First-principles data

## Ta3NbAsP3 in Cm, no. 8
PBE results
energy of mixing ΔE_mix (reference states: Nb4AsP3 and Ta4AsP3, both in space group Cm): 0.261 meV/atom